Within r2SCAN ΔSCF on r2SCAN+rVV10 geometries, a surface Ti atom (bonded to 5 O, and to O of the adsorbate; 0.7 Å below the adsorbate-free surface's top heavy atom) beside intact adsorbed EtCOOH on bare, unpassivated (101) surface of the anatase polymorph of TiO2 (coverage 0.86 × 10¹⁴ cm⁻²) (remark: its calibration, in a metal, may not carry over; less sure for a transition metal in a compound) is found to have a Ti 2p3/2 core ionization energy (relative to the vacuum level of the surface with no adsorbate, calibrated using one experimental peak) of 463.53 eV. Within r2SCAN ΔSCF on r2SCAN+rVV10 geometries, an O atom (bonded to C and Al, and to Ga of the surface) of intact adsorbed AlMe2(OiPr) on bare (10-10) face of GaN (coverage 1.01 × 10¹⁴ cm⁻²) (remark: its lab check passed, but had no case like this; at best metastable, as a reacted form is lower) is found to have an O 1s core ionization energy (relative to the vacuum level of the surface with no adsorbate, calibrated using one experimental peak) of 536.73 eV. Within LAK on r2SCAN geometries, an O atom (bonded to 1 In and 2 Ga; 2.90 Å from the defect) at an O vacancy (charge +2; the missing O was bonded to 1 In and 3 Ga; nearest metals In at 2.0 Å, Ga at 2.3 Å, Ga at 2.3 Å, Ga at 2.6 Å and Ga at 3.4 Å) in amorphous In-Ga-Zn-O (In:Ga:Zn = 1:2:1) (remark: such values missed their lab check; a learned potential made the glass; includes a lasting rearrangement of the glass) is found to have a C_Q(¹⁷O) of 4.69 MHz. 2H-WSe2 (P63/mmc) with Re on 12.5% of the W sites (2.0×10²¹ cm⁻³) (bulk layered crystal, periodic array of neutral dopants, at the undoped r2SCAN+rVV10 lattice, site symmetry mm2, no spin-orbit coupling) was studied in r2SCAN on r2SCAN+rVV10 geometries (remark: not checked against measurements; another form is close in energy, and other methods may prefer it; its carriers are neither clearly free nor bound), where its energy of the conduction valley at 0.25 of the way from K to H relative to the band edge in the undoped host equals 0.255 eV, its energy separation of the K valence valley below the VBM in the pristine host equals 0.225 eV and its Δ(E_VBM − E_K) of the valence valley at K on doping equals -0.106 eV. Within r2SCAN-D4//ωB97X-D3(BJ), the gas-phase ligand exchange Pt(acac)2 + BCl3 → Pt(acac)Cl + BCl2OC(CH3)(CHC(CH3)(O)) (acac: acetylacetonate) (remark: not checked against measurements) is found to have a TS enthalpy at 298 K relative to separated reactants (singlet pathway, step 1 of 2) of 36.9 kJ/mol. Within rev-vdW-DF2 with HSE06 band edges, an yttrium-on-cadmium substitution (YCd) in cubic cadmium(II) telluride (atoms exchanged with reservoirs of the pure elements) (remark: not checked against measurements) is found to have a defect formation energy at mid-gap of -1.59 eV and a q minimizing the formation energy E_f(q) at EF = Eg/2 above the VBM of 1 e. Within r2SCAN meta-GGA, substitutional iodine (IC) in carbon (Fd-3m, #227) (charge state +2, 1 unpaired electron) is found to have a distance between I and its nearest C neighbour of 1.91 Å, a bond-stretching force constant k between I and its nearest C neighbor of 21.9 eV/Å², an interatomic distance r(I–C) to the 2nd through 3rd closest C atoms of 1.92 Å, a bond-stretching force constant between iodine and each of its 2nd to 3rd closest carbon atoms of 19.2 eV/Å², a d(I–C) for the 4th nearest C atom of 1.94 Å and a bond-stretching force constant k between I and its 4th closest C atom of 21.8 eV/Å². decomposition of SiH2Cl2* to SiHCl2* + H* on Ru/Si-terminated RuSi(110) in the CsCl structure type, preloaded with 7.2 Cl/nm² (simulation cell of 0.97 nm² in the surface plane) was studied in r2SCAN+rVV10//rev-vdW-DF2 (remark: not checked against measurements; the layer rearranges into a higher form than its reference, and a lower one may exist; an adsorbed state may be short-lived), where its energy of reaction with all species adsorbed separately equals 0.03 eV. A C atom (in C6H15InN; bonded to 2 H and 2 C) of the adsorbed product of the step O-H* + InMe2(dmp) → O-InMe(dmp)* + CH4 (dmp = 3-dimethylaminopropyl) on hydroxylated wurtzite ZnO(0001) surface with 5.6 OH per nm² in bridge sites (coverage 0.92 × 10¹⁴ cm⁻²) was studied in r2SCAN+rVV10 (remark: the slab has an unscreened polarization field; the product may have lower forms), where its carbon–hydrogen bond length equals 1.10 Å, its length of the shortest carbon–carbon bond equals 1.52 Å, its longest C–C bond length equals 1.53 Å and its height relative to the topmost heavy atom of the surface before adsorption equals 1.7 Å. CH3O adsorbed on Ru(0001) precovered with 2.9 PF3 per nm² (1.02 nm² cell) was studied in optB88-vdW//rev-vdW-DF2 (remark: the same calculation in rev-vdW-DF2 missed its lab check on clean surfaces), where its ΔE_form with CH4, H2O and H2 gases as the energy reference equals 0.20 eV and its change in adsorption energy relative to the clean surface (positive = weaker binding) equals -0.07 eV. Within r2SCAN on r2SCAN+rVV10 geometries, a free-standing (001) film of 6 cation layers cut from polar orthorhombic (Pca21) ZrO2 (polar axis c, with 1 × (O replaced by NH) on each face per 27 Å² cell, faces named by its polarization as cut) (remark: not checked against measurements; the film left that phase as it relaxed, and what it became depends on the search; rough, as the bare film leaves this phase) is found to have an E_sub per O replaced by NH (referenced to the clean slab, NH3 consumed, H2O formed, negative if favored) of 1.174 eV. substitutional F at the N site in an amorphous HfO2 stack between TiN(001) electrodes (outermost electrode layer at interface 1, site coordinated by 5 Ti, 8.6×10¹³ cm⁻²) was studied in HSE06 hybrid DFT (remark: one site in one model; not checked against measurements), where its E^f at EF of the metal electrode, vs. F2 and N2 molecules equals -1.93 eV. A Ga atom (neighbours O at 1.82, 1.84, 1.90 and 1.94 Å; nearest metal Zn at 2.84 Å; 3.3 Å from the defect) at interstitial H (charge +1; as a hydroxyl; nearest metals Ga at 2.3 Å, Ga at 2.6 Å, Ga at 2.7 Å, Ga at 3.1 Å and Ga at 3.3 Å) in amorphous Ga-Zn-O with Ga:Zn = 2:1 was studied in HSE06 ΔSCF on r2SCAN geometries (remark: not checked against measurements; a learned potential made the glass; includes a lasting rearrangement of the glass; without the cell's charged background, about 0.2 eV higher per unit of positive charge), where its Ga 2p XPS binding energy shift vs. the mean over Ga atoms in the defect-free film equals 0.24 eV. The hafnium–arsenic complex (HfSi–AsSi) in α-quartz silicon(IV) oxide (P3221, #154) (charge 0, spin 1/2, about C1 symmetry, nucleus: O with 1 Si at 1.63 Å, 1 As at 1.86 Å and 1 Hf at 2.84 Å, 1.86 Å from the atom with the most spin) was studied in HSE06 hybrid DFT (remark: this charge is never the stable one), where its principal component of A(¹⁷O) with the smallest absolute value equals -85.6 MHz, its ¹⁷O principal hyperfine coupling constant (middle by magnitude) equals -86.0 MHz, its ¹⁷O principal hyperfine coupling constant (largest in magnitude) equals -202 MHz and its core correction A1c to the ¹⁷O Fermi-contact hyperfine coupling equals 31.0 MHz. Within r2SCAN+rVV10 on rev-vdW-DF2 geometries, an ordered monolayer of the thiol C8H18S (R-SH → RS* + ½ H2, R = octyl) on unmodified aluminum (111) (molecular coverage 4.15 nm⁻², 2 per periodic cell) (remark: this kind of calculation missed its lab check; such changes were mostly too negative; a thicker slab binds a little more weakly) is found to have a coating-induced work function change of -0.98 eV. Within r2SCAN+rVV10, the reaction Ga(C2H5)2* → GaC2H5* + H* + C2H4(g) (β-hydride elimination; the group's β H atom goes to a surface Ge atom that is three or more bonds from its site) at the two atoms of one dimer (Ge-Ga(C2H5)2 and Ge-H) on otherwise clean Ge(001)-2×1 (2.56 nm² cell) (remark: not checked against measurements; the surface rearranged as it relaxed) is found to have a ΔE to the non-interacting products (reaction energy) of 0.60 eV, a reaction energy to the adsorbed products, before desorption of 0.17 eV and a desorption energy of the gaseous product of 0.44 eV.